| crystal | space group | case | method | result |
|---|---|---|---|---|
| Th4Te5 | I4/m, no. 87 | face: (0 0 1) | r²SCAN | {001} Wulff area fraction 25 % |
| In2AlP3 | Imm2 | - | HSE | cell volume per atom 23.8 Å³ per atom |
| LaRu2SiN | Cmcm, no. 63 | - | r²SCAN | cell volume per atom 15.7 Å³ per atom |
| In7AsP6 | Cmc21 | - | r2SCAN+rVV10 | shear elastic modulus 33 GPa; Young's modulus of elasticity 84 GPa |
| YPt2 | Fd-3m | - | GGA-PBEsol | formation energy per atom -1.10 eV/atom |
| BaSi5PN9 | Cm, no. 8 | - | r²SCAN | compression modulus 184 GPa |
| Cu7InAl6O14 | P6_3/m, no. 176 | - | r²SCAN | shear elastic modulus 78 GPa; Young's modulus of elasticity 204 GPa |
| La5Al3Ti3O18 | C2/m, no. 12 | (11-1)-oriented surface | r²SCAN | surface formation energy 1.27 J/m² |
| β-Ga2Se3 | - | (021)-oriented surface | r²SCAN | surface formation energy 0.47 J/m² |
| Ca4MgSn3 | I4/mcm, no. 140 | (321)-oriented surface | r²SCAN | work function 3.30 eV |
| LuAgSe2 | Pnma | (100) surface | r²SCAN | ionisation energy 6.10 eV |
| K4Nb6O13 | I4/mmm, no. 139 | - | r²SCAN | formation energy per atom -2.58 eV/atom |
| Ca6SnTe7F42 | R3 | - | r²SCAN | magnetization M 0.00 μB per atom |
| VW8In | R3m, no. 160 | - | r²SCAN | formation energy per atom 0.11 eV/atom |
| α-quartz BeF2 | P3_121, no. 152 | (10-11)-oriented surface | r2SCAN+rVV10 | surface formation energy 0.91 J/m² |
| Hf3Ge2As4 | Pnma, no. 62 | (121)-oriented surface | r2SCAN+rVV10 | surface formation energy 1.39 J/m² |